crystal	symmetry	case	experiment	functional	remark	result
tetragonal V$_{5}$MnFe$_{4}$	P4/mmm	-	-	PBEsol	-	volume 11 Å³/atom
V4C2PS	P-6m2	N substituting for C, 1 in 8	-	r2SCAN	-	substitution energy -0.8 eV
BaIrPtGa2	P4/nmm	(100) surface, 6.6 Å film	-	HSE06	doubtful: it includes the strain energy of another functional's geometry	surface energy 1.0 J/m2
rhombohedral Ni$_{3}$InSnS$_{2}$	R$\bar{3}$m	neutral antisite Sn on the In sublattice, 28-atom cell, chemical potentials of the pure elements	-	PET-OMAD-S (machine-learned potential)	-	defect formation energy 0.1 eV
tetragonal Co$_{2}$CuAl$_{4}$	I4/mmm	(101) surface, 11.0 Å slab	-	r2SCAN	-	surface energy 1.5 J/m2
cubic Rh$_{4}$InSe$_{8}$	F$\bar{4}$3m	-	-	HSE06	doubtful: it includes the strain energy of another functional's geometry	energy of formation -0.6 eV/atom
In4P2AsSb	Cm	-	-	LC-ωPBE	-	theoretical widest gap near the Fermi level 4.766 eV; theoretical gap between filled and empty levels 4.766 eV
rhombohedral AuSn$_{2}$Sb	R3m	(11$\bar{2}$0) surface, 4.1 Å slab	-	r²SCAN+rVV10	-	density of states within about 0.2 eV of the Fermi level 0.426 states/eV per atom
hexagonal CaPt$_{3}$Cu$_{2}$	P6/mmm	neutral antisite Ca on the Cu sublattice, 36-atom cell, chemical potentials of the pure elements	-	r2SCAN	-	defect formation energy -0.2 eV
Fe$_{4}$Ge	-	film, in (110) orientation,, t ≈ 9 Å, outermost Fe atoms replaced with Co	-	HSEsol	-	theoretical band gap 0.0 eV
monoclinic ZrWMoS$_{6}$	Cm	two-dimensional (2D) nanosheet, 1-layer slab	-	r²SCAN+rVV10	-	theoretical smallest direct gap 0.537 eV
monoclinic TiSbTe	C2/m	neutral antisite Sb on the Ti sublattice, cell size N$_{atoms}$ = 30	-	r2SCAN	-	mean outward shift of the defect site's first shell of neighbours 0.128 Å; largest shift of a host atom 0.217 Å
Al	R-3m	(11-20) surface, 11.4 Å film	Al (α-Al, fcc, Fm-3m): work function = 4.28 eV	SCAN+rVV10	-	work function 4.2 eV
tetragonal Zr$_{2}$NbSi$_{2}$	P4/mbm	Mn at the Nb position, site fraction 1/6	-	PBEsol+DMFT	-	largest lasting moment of a d shell in the paramagnet 3.270 μB; largest instantaneous moment of a d shell 3.496 μB
monoclinic Rb$_{4}$CdZnSn$_{2}$	C2/m	Cu at the Zn position, site fraction 1/4	-	r²SCAN+D3(BJ)-ATM	-	net spin moment of the cell 0.917 μB; largest spin moment on one atom 0.086 μB
tetragonal Ir$_{2}$PtNiAl$_{4}$	P4mm	(110) surface, 10.4 Å slab	-	HSE06	-	theoretical band gap 0.0 eV
orthorhombic BaPtNiAl$_{5}$	Imm2	(100) surface, 10.3 Å slab	-	WC	-	work function 3.4 eV
Sc16Se15N	Im-3m	-	-	r2SCAN	-	lattice constant a 10.85 Å
rhombohedral SrIn$_{2}$SnO$_{6}$	R3	Rb at the Sr position, site fraction 1/4	-	HSE06	-	theoretical widest gap near the Fermi level 2.160 eV; theoretical gap between filled and empty levels 0.000 eV; net spin moment of the cell 1 μB; largest spin moment on one atom 0.154 μB
tetragonal TiW$_{2}$Mn	P4/nmm	-	-	PBEsol	-	energy of formation -0.1 eV/atom
tetragonal Pt$_{2}$Au	I4/mmm	(110) surface, 5.9 Å slab	-	PBEsol	-	density of states within about 0.2 eV of the Fermi level 1.352 states/eV per atom
Hf2Mn3Fe	-	(10-10) film, about 12 Å thick (on the ordered crystal's own axes), with Ti for the outermost Mn	-	PBEsol	-	density of states within about 0.2 eV of the Fermi level 1.224 states/eV per atom; spin polarisation near the Fermi level 12.34 %; largest spin moment on one atom 1.488 μB
monoclinic PbCd$_{2}$Se$_{3}$	C2/c	(010) surface, 18.5 Å slab	-	LDA	-	electron affinity 4.4 eV
monoclinic ordered Ga$_{0.5}$Al$_{0.5}$P	P2$_{1}$/m	-	-	PBEsol	-	volume 21 Å³/atom
ScZr$_{2}$Fe	-	film, in (001) orientation,, film thickness ~8 Å, plane indexed on the ordered lattice, Ru replacing the outermost Fe atoms	-	SOGGA	-	density of states within about 0.2 eV of the Fermi level 1.341 states/eV per atom
CoPt$_{5}$	-	film, in (110) orientation,, approx. thickness: 8 Å, orientation: {100} (parent cubic basis), substitution: Ir for outermost Co	-	HSE06	-	theoretical band gap 0.0 eV
orthorhombic LaTaN$_{2}$O	Fmmm	-	-	MS1	-	median energy of the optical transitions 4.324 eV
orthorhombic Ca$_{3}$Ag$_{6}$Sn$_{5}$Si	Fmm2	-	-	PET-MAD-S 1.6 (machine-learned potential)	-	bulk modulus 59 GPa
tetragonal HfTiMnRh	P4mm	-	-	r²SCAN+rVV10	-	volume 15 Å³/atom
monoclinic Y$_{2}$ZnSn	P2$_{1}$/m	(100) surface, 11.2 Å slab	-	r2SCAN	-	density of states within about 0.2 eV of the Fermi level 0.961 states/eV per atom
triclinic HfAt$_{4}$	P$\bar{1}$	neutral At vacancy (1-fold site), Hf-rich case, periodic cell with 30 atoms	-	HSE06+D3(BJ)	doubtful: it includes the strain energy of another functional's geometry	defect formation energy 1.3 eV
rhombohedral ordered InP$_{0.25}$Sb$_{0.75}$	R3m	-	-	r2SCAN	-	energy of formation -0.2 eV/atom